{"compound": "NbSi", "space_group": "P6_3/mmc", "method": "PBEsol", "formation enthalpy [eV/atom]": -0.42}
{"compound": "ZnTiP2O8", "space_group": "C2/m", "method": "r2SCAN", "formation enthalpy [eV/atom]": -2.57}
{"compound": "WCoNi2Si5", "space_group": "Imm2", "method": "RPA@r2SCAN", "formation enthalpy [eV/atom]": -0.14}
{"compound": "C5H5NS3", "space_group": "P-1", "method": "rVV10", "formation enthalpy [eV/atom]": -0.02}
{"compound": "Cr2Co5Ni", "space_group": "I4/mmm", "method": "AM05", "remark": "doubtful: it includes the strain energy of another functional's geometry", "formation enthalpy [eV/atom]": 0.18}
{"compound": "MgTe2O5", "space_group": "C2/c", "method": "PBEsol", "formation enthalpy [eV/atom]": -1.57}
{"compound": "Mo3RuCN", "space_group": "Imm2", "method": "vdW-DF3-opt1", "remark": "doubtful: it includes the strain energy of another functional's geometry", "formation enthalpy [eV/atom]": -0.16}
{"compound": "Au3GaTe4", "space_group": "I-42m", "method": "vdW-DF-cx", "remark": "doubtful: it includes the strain energy of another functional's geometry", "formation enthalpy [eV/atom]": 0.12}
{"compound": "Nb3TaC3", "space_group": "R3m", "method": "MACE-MPA-0 (machine-learned potential)", "formation enthalpy [eV/atom]": -0.55}
{"compound": "Tl3AsTe3", "space_group": "R3m", "method": "PBEsol", "formation enthalpy [eV/atom]": -0.13}
{"compound": "Ca2NiGa3Al4", "space_group": "P-4m2", "method": "HSE06", "formation enthalpy [eV/atom]": -0.36}
{"compound": "NaSbS2", "space_group": "P4/mmm", "method": "PBEsol", "formation enthalpy [eV/atom]": -0.62}
{"compound": "cubic Cs2CuSbCl6", "method": "MACE-MPA-0 (machine-learned potential)", "formation enthalpy [eV/atom]": -1.38}
{"compound": "InGaAl2Sb4", "space_group": "P222", "method": "r2SCAN", "formation enthalpy [eV/atom]": 0.06}
{"compound": "Ru6Ge2Si", "space_group": "P-62m", "method": "PET-OMat-S (machine-learned potential)", "formation enthalpy [eV/atom]": -0.09}
{"compound": "Cu3Bi3Te5Se", "space_group": "Cm", "method": "HSE06", "formation enthalpy [eV/atom]": -0.16}
{"compound": "In3BP3As", "space_group": "P3m1", "method": "LDA", "formation enthalpy [eV/atom]": 0.08}
{"compound": "W4Te5S3", "space_group": "Cm", "method": "PET-OMat-S (machine-learned potential)", "remark": "doubtful: it includes the strain energy of another functional's geometry", "formation enthalpy [eV/atom]": -0.33}
{"compound": "PbSi6CGe6", "space_group": "Cm", "method": "r2SCAN", "formation enthalpy [eV/atom]": 0.20}
{"compound": "CsLi3Ta4O12", "space_group": "Im-3", "method": "LDA", "remark": "doubtful: it includes the strain energy of another functional's geometry", "formation enthalpy [eV/atom]": -2.93}
{"compound": "FeCo4Pt6Zn", "space_group": "Pmm2", "method": "PBEsol", "formation enthalpy [eV/atom]": -0.15}
{"compound": "ScPt7", "space_group": "Fm-3m", "method": "HSE06", "remark": "doubtful: it includes the strain energy of another functional's geometry", "formation enthalpy [eV/atom]": -0.60}
{"compound": "V3N", "space_group": "P6_322", "method": "r2SCAN", "formation enthalpy [eV/atom]": -0.78}
{"compound": "Hf8GaN4", "space_group": "I4/m", "method": "PBEsol", "formation enthalpy [eV/atom]": -1.26}